Computed values

Crystal  Space group  Method  Result
Cu2HgSiSe2S2  C2  DFT-r2SCAN  rms displacement of Cu along the a axis at 298 K 0.133 Å; root-mean-square displacement of copper atoms along b at 298 K 0.131 Å; rms displacement of Cu along c at 298 K 0.132 Å; rms displacement of Hg along the a axis at 298 K 0.147 Å; root-mean-square displacement of mercury atoms along b at 298 K 0.139 Å; rms displacement of Hg along c at 298 K 0.140 Å
Hg2ZnS3  Cmc21  DFT-r2SCAN  rms displacement of Hg along the a axis at 298 K 0.165 Å; root-mean-square displacement of mercury atoms along b at 298 K 0.167 Å; rms displacement of Hg along c at 298 K 0.171 Å; rms displacement of Zn along the a axis at 298 K 0.121 Å; root-mean-square displacement of zinc atoms along b at 298 K 0.119 Å; rms displacement of Zn along c at 298 K 0.119 Å